Q: What does DFT-PBEsol give for VCo2 (P-3m1, trigonal) (on the lattice of VCr2)?
A: The mean distance to the closest neighbouring atom is 2.419 Å and the mean bond length between the Co site and its 12 nearest neighbours is 2.592 Å.

Task: estimate the DFT-PBE result for PbTiO2S (Amm2, orthorhombic) (remark: doubtful).
Answer: electron effective mass 0.80 m0